r2SCAN run on diamond-cubic germanium (space group Fd-3m, cubic), N_{Ge}–Sn_{Ge} center, at the measured lattice, charge -1, atom: Sn with 1 N at 2.14 Å and 3 Ge at 2.66 Å, part of the defect finished: ground-state q_Bader(Sn) = 0.78 e